r²SCAN ΔSCF on r²SCAN+rVV10 geometries predicts that a surface Pd atom (bonded to 9 Pd, and to Cl of the adsorbate; level with the adsorbate-free surface's top heavy atom; one of 4 alike) beside reacted SiCl4 (split into Cl3Si (on Pd) and Cl (on Pd)) on pristine Pd(111) (surface concentration Γ = 0.95 nm⁻²) (remark: its lab check passed, but had no case like this; other products may be lower) has an EB(Pd 3d5/2) (EF = 0, calibrated to one experimental line) of 335.02 eV, a Pd 3d5/2 CLS relative to the substrate component of -0.07 eV, a ΔBE_initial(Pd 3d5/2) vs. substrate peak of -0.17 eV and a final-state term of ΔEB(Pd 3d5/2) relative to the substrate peak of 0.10 eV.